crystal; symmetry; case; method; remark; result
tetragonal In3BiTe4; I4/mmm; -; GGA-PBEsol; doubtful; density of states within about 0.2 eV of the Fermi energy 0.545 states/eV per atom
hexagonal BaPtZn; P63/mmc; ε = +2% along [11-20], all other strain components zero; HSE; -; "density of states within about 0.2 eV of the Fermi energy 0.356 states/eV per atom; energy relative to the unstrained structure 3.097 meV per atom; uniaxial stress (+ tensile, − compressive) 1.858 GPa"
WC-type NbN; -; -1% axial strain in the [11-20] direction; LDA; -; "density of states within about 0.2 eV of the Fermi energy 0.125 states/eV per atom; energy relative to the unstrained structure 2.019 meV per atom; uniaxial stress (+ tensile, − compressive) -5.737 GPa"
rhombohedral SrNiAuCd; R3m; -; HISS; -; "density of states within about 0.2 eV of the Fermi energy 0.361 states/eV per atom; average v_F 7.545 10⁵ m/s"